{"formula": "monoclinic Mg₃BeH₄F₄", "sg": "C2, monoclinic", "xc": "r2SCAN+D3(BJ)-ATM", "remark": "doubtful: it includes the strain energy of another functional's geometry", "mixing enthalpy with respect to I212121 BeHF and I212121 MgHF [meV per atom]": -0.753}